Computed values

Bi2Te3 on SnS2 was studied in r2SCAN+rVV10 with HSE06 band edges, where its CBO (Bi2Te3 relative to SnS2) equals -0.346 eV.

a BiITe/WS2 van der Waals heterostructure was studied in r2SCAN+rVV10 with HSE06 band edges, where its CBO (BiITe relative to WS2) equals -0.953 eV.

Within r2SCAN+rVV10 with HSE06 band edges, PbI2 on HfNCl is found to have a CBO (PbI2 relative to HfNCl) of -0.211 eV.

Within r2SCAN+rVV10 with HSE06 band edges, a MoS2/PbI2 van der Waals heterostructure is found to have a CBO (MoS2 relative to PbI2) of 0.166 eV.

PbI2 on MoSe2 was studied in r2SCAN+rVV10 with HSE06 band edges, where its CBO (PbI2 relative to MoSe2) equals -0.514 eV.

Within r2SCAN+rVV10 with HSE06 band edges, a BiI3/PbI2 van der Waals heterostructure is found to have a CBO (BiI3 relative to PbI2) of -0.431 eV.

Within r2SCAN+rVV10 with HSE06 band edges, an antimonene/BiClTe van der Waals heterostructure is found to have a CBO (antimonene relative to BiClTe) of 1.118 eV.

Within r2SCAN+rVV10 with HSE06 band edges, PtSeTe on PdSe2 (remark: this method missed its lab check) is found to have a CBO (PtSeTe relative to PdSe2) of -0.128 eV.

Within r2SCAN+rVV10 with HSE06 band edges, a MoTe2/BiTeI van der Waals heterostructure (remark: unreliable, as it has next to no gap) is found to have a CBO (MoTe2 relative to BiTeI) of 1.574 eV.

Within r2SCAN+rVV10 with HSE06 band edges, a BiITe/GaS van der Waals heterostructure is found to have a CBO (BiITe relative to GaS) of -1.214 eV.

Within r2SCAN+rVV10 with HSE06 band edges, a Bi2Te2S/MoSe2 van der Waals heterostructure is found to have a CBO (Bi2Te2S relative to MoSe2) of -1.182 eV.

BiOBr on SnSe2 was studied in r2SCAN+rVV10 with HSE06 band edges, where its CBO (BiOBr relative to SnSe2) equals 0.125 eV.